First-principles data

crystal  space group  theory  result
TiGaAl₂  P4/mmm, No. 123  DFT-r2SCAN  interband ε2 (3 eV) 15; interband ε2 (5 eV) 18
DyFe₂Ge₂  I4/mmm, No. 139  DFT-r2SCAN  interband ε2 (0.5 eV) 29; interband ε2 (0.75 eV) 27; interband ε2 (1 eV) 27; interband ε2 (1.25 eV) 26; interband ε2 (1.5 eV) 24; interband ε2 (2 eV) 15
Ru₂HfSb  P4/mmm, No. 123  DFT-r2SCAN  interband ε2 (3 eV) 22; interband ε2 (5 eV) 18
La₄SbAsS₂  P2/m, No. 10  r²SCAN+rVV10  interband ε2 (3 eV) 6.7; interband ε2 (5 eV) 6.8